First-principles data

1. amorphous oxide with a metal composition of In:Ga:Zn = 1:3:6, Zn atom (neighbours O at 1.97, 1.99, 2.00 and 2.03 Å; nearest metal Zn at 2.82 Å; 2.4 Å from the defect) at an O vacancy (charge +1; the missing O was bonded to 2 Ga and 1 Zn; nearest metals Ga at 1.1 Å, Ga at 2.1 Å, Zn at 2.4 Å, Zn at 3.1 Å and Zn at 3.6 Å): DFT-r2SCAN (remark: a learned potential made the glass; this form is never the stable one in HSE06) s-like net spin within the atom's PAW radius -0.002 electrons, p-orbital spin population in the atom's PAW sphere -0.001 electrons, atomic d spin population ρd within the PAW radius 0.001 electrons